First-principles data

According to PBE0-D3(BJ)//ωB97X-D3(BJ), the gas-phase ion-pair formation e⁻ + IrMeCl2 → IrCl2⁻ + CH3⁺ + e⁻ (remark: not checked against measurements) has a thermochemical threshold at 0 K of 9.43 eV. According to PBE0-D3(BJ)//ωB97X-D3(BJ), gas-phase negative ion formation via e⁻ + MnH(CO)4 → Mn(CO)4⁻ + H (remark: not checked against measurements; the double hybrid and the other functionals disagree) has a thermochemical threshold at 0 K of 0.41 eV. At the ωB97M-V//ωB97X-D3(BJ) level, the reaction MoFCl(g) + e⁻ → MoCl(g) + F⁻(g) (remark: not checked against measurements) shows a thermochemical threshold at 0 K of 1.77 eV. At the B2GP-PLYP-D3(BJ)//ωB97X-D3(BJ) level, the gas-phase dissociative ionization e⁻ + AlCpCl → AlCl + Cp⁺ + 2 e⁻ (remark: not checked against measurements) shows a thermochemical threshold at 0 K of 9.78 eV. According to r²SCAN-D4//ωB97X-D3(BJ), the reaction TeS$_2$(g) + e⁻ → TeS(g) + S⁻(g) (remark: not checked against measurements) has a thermochemical threshold at 0 K of 0.53 eV. According to r²SCAN-D4//ωB97X-D3(BJ), the gas-phase dissociative ionization e⁻ + ZnCl2(SMe2) → ZnCl2 + Me2S⁺ + 2 e⁻ (remark: not checked against measurements) has a thermochemical threshold at 0 K of 9.22 eV. According to B2GP-PLYP-D3(BJ)//ωB97X-D3(BJ), the gas-phase dissociative electron attachment e⁻ + Mo(EtCp)2 → Mo(EtCp) + EtCp⁻ (remark: not checked against measurements) has a thermochemical threshold at 0 K of 4.09 eV. At the B2GP-PLYP-D3(BJ)//ωB97X-D3(BJ) level, the gas-phase dissociative electron attachment e⁻ + SiCpMe → SiCp⁻ (rearranged) + CH3 (remark: not checked against measurements; a ground state's spin is unsure) shows a thermochemical threshold at 0 K of 2.31 eV.